DFT results

compound & space group & case & method & theoretical minimum direct band gap [eV] \\
\hline
kesterite ZnAg2GeSe4 & - & - & HISS+SOC & 1.602 \\
SrBaK2I6 & R3 & biaxial ε∥ = -1.5%, (0001) plane & r²SCAN & 4.840 \\